{"compound": "AlZn₃Sc₃", "space_group": "Imm2, orthorhombic", "method": "DFT-r2SCAN", "bulk modulus [GPa]": 81}
{"compound": "Ga₅Mg₆N", "space_group": "R3̄c, rhombohedral", "method": "DFT-r2SCAN", "bulk modulus [GPa]": 60}
{"compound": "YSb3O9", "space_group": "Cmcm", "method": "DFT-r2SCAN", "bulk modulus [GPa]": 152}
{"compound": "CaY2Al6", "space_group": "P6/mmm", "method": "DFT-r2SCAN", "bulk modulus [GPa]": 68}
{"compound": "AgCo₃Sc₄", "space_group": "P4/mmm, tetragonal", "method": "DFT-r2SCAN", "bulk modulus [GPa]": 94}
{"compound": "In₅AgSr₆", "space_group": "Cmmm, orthorhombic", "method": "DFT-r2SCAN", "bulk modulus [GPa]": 31}
{"compound": "Ga₂PdCaGe", "space_group": "I4mm, tetragonal", "method": "DFT-r2SCAN", "bulk modulus [GPa]": 81}
{"compound": "Ga₂Cu₂ScLa", "space_group": "P3̄m1, trigonal", "method": "DFT-r2SCAN", "bulk modulus [GPa]": 88}
{"compound": "SnAgYb", "space_group": "P6̄m2, hexagonal", "method": "DFT-r2SCAN", "bulk modulus [GPa]": 62}
{"compound": "ZnRh₂Mn", "space_group": "Fm3̄m, cubic", "method": "DFT-r2SCAN", "bulk modulus [GPa]": 187}
{"compound": "Ge2V2O7", "space_group": "C2/c", "method": "r2SCAN+U", "bulk modulus [GPa]": 100}
{"compound": "Pd₈Mn₂Ti", "space_group": "C2/m, monoclinic", "method": "DFT-r2SCAN", "bulk modulus [GPa]": 167}
{"compound": "Sr₆BP₅O₂₀", "space_group": "I4̄c2, tetragonal", "method": "DFT-r2SCAN", "bulk modulus [GPa]": 74}
{"compound": "In₂IrCa", "space_group": "Pnma, orthorhombic", "method": "DFT-r2SCAN", "bulk modulus [GPa]": 80}
{"compound": "Cu₃RhMg₂", "space_group": "R3̄m, rhombohedral", "method": "DFT-r2SCAN", "bulk modulus [GPa]": 120}
{"compound": "Rh₂LaSi", "space_group": "Cmcm, orthorhombic", "method": "DFT-r2SCAN", "bulk modulus [GPa]": 139}